Calculated properties

With r2SCAN+rVV10, we obtain for the reaction La-O + CH3OH → La-OCH3 + H-O of one molecule with one La-O bond in a-La₂Si₂O₇ (at one 2.16 Å bond picked for a low transition state and for a low product, with the attacked La bonded to 6 O, and the leaving O to 3 La at angles of 127° and 138° to the bond, at the transition state) (remark: a learned potential made the glass; other bonds change too; the attacked bond doesn't fully break) a Bader charge of the attacked La of 2.20 e, a Bader charge of the leaving O of -1.33 e, a Bader charge of the molecule's O of -1.22 e and a Bader charge of the transferred H of 0.59 e. Calculations on the reaction La-O + H2 → La-H + H-O of one molecule with one La-O bond in amorphous La2O3 (at one 2.39 Å bond picked for a low transition state and for a low product, with the attacked La bonded to 6 O, and the leaving O to 3 La at angles of 105° and 106° to the bond, in the product) with r2SCAN+rVV10 (remark: a learned potential made the glass; other bonds change too; the attacked bond doesn't fully break) yield a Bader charge of the attacked La of 2.10 e, a Bader charge of the leaving O of -1.42 e, a Bader charge of the molecule's attacking H of -0.65 e and a Bader charge of the transferred H of 0.64 e.